Mo(110) with half a monolayer of O adsorbed at three-fold hollows in a (2×1) pattern, surface Mo atom (bonded to O and 10 Mo, and to C of the adsorbate; 1.2 Å below the adsorbate-free surface's top heavy atom) beside intact adsorbed CO2, surface coverage 0.89 nm⁻²; PBEsol ΔSCF on r²SCAN+rVV10 geometries; Mo 3d5/2 core-level binding energy relative to EF (calibrated against one experimental peak) 227.85 eV; XPS chemical shift of Mo 3d5/2 from the substrate component -0.05 eV